With LDA, we obtain for Ta2NbGe2 [P4/mbm] (remark: doubtful: it includes the strain energy of another functional's geometry) an E_f of -0.35 eV atom⁻¹. Calculations on LaSc2S3 [P-3m1] with PBEsol yield an E_f of -2.07 eV atom⁻¹. With PBEsol, we obtain for HfTaNbC3 [I4mm, #107] an E_f of -0.78 eV atom⁻¹. Calculations on MgGeSbAsO8 [Cm, #8] with vdW-DF2 yield an E_f of -1.65 eV atom⁻¹. With HSE06, we obtain for La3SnO [Pm-3m, #221] an E_f of -1.60 eV atom⁻¹. Calculations on Mg3Cu3In [R-3m] with r2SCAN+SOC yield an E_f of -0.01 eV atom⁻¹. Calculations on Nb2MoRu [Fm-3m, #225] with vdW-DF-C09 yield an E_f of -0.24 eV atom⁻¹. With rVV10, we obtain for YLa2Al2 [Cmmm, #65] (remark: doubtful: it includes the strain energy of another functional's geometry) an E_f of -0.21 eV atom⁻¹.